DFT results

With RPBE//r2SCAN+rVV10, we obtain for the reaction Hf(hfac)* + F* + Hhfac(g) → Hf(hfac)2* + HF(g) at a top Hf atom (originally bonded to 6 F) on amorphous HfF4 (1.39 nm² cell) (remark: not checked against measurements; a state may be metastable; one site of one small amorphous model) a ΔE_uptake of the ligand of 1.80 eV.
Calculations on gaseous AlCl(SMe) (name: chloro(methanethiolato)aluminium) with binary-encounter-Bethe (BEB) theory on Hartree-Fock orbitals with an ωB97M-V threshold (remark: not checked against measurements) yield an electron-impact ionization rate constant (Maxwellian EEDF, Te = 2 eV) of 6.1e-16 m³/s, an electron-impact ionization rate constant (Maxwellian EEDF, Te = 3 eV) of 4e-15 m³/s, an electron-impact ionization rate constant (Maxwellian EEDF, Te = 5 eV) of 2.3e-14 m³/s and an electron-impact ionization rate constant (Maxwellian EEDF, Te = 10 eV) of 1e-13 m³/s.
With DFT-LDA, we obtain for a bilayer of α-In2Se3 (fourfold side down) on α-In2Se3 (fourfold side up) in AcBbA BcCaB stacking (under a vertical pressure of 2 GPa, sites lettered from the bottom, anions in capitals) (remark: not checked against measurements; a layer's own planes slip at some shifts, so it may keep its form only by symmetry) a vertical distance between the nearest atomic planes of adjacent layers of 2.637 Å, a ΔV (top vacuum − bottom vacuum) of -20.5 mV, an interlayer shear mode (SM) frequency for rigid layers of 18.7 1/cm, an out-of-plane rigid-layer mode frequency of 32.5 1/cm and a ⟨φ⟩_top − ⟨φ⟩_bottom (layer averages of the electrostatic potential at the atoms) of -21.8 mV.
With r2SCAN+rVV10//rev-vdW-DF2, we obtain for the cyclo[CCCHCHCHCH] surface species on ruthenium (0001) (remark: the same calculation in rev-vdW-DF2 missed its lab check) a reaction energy of formation from gaseous CH₄ and gaseous H₂ of 6.65 eV.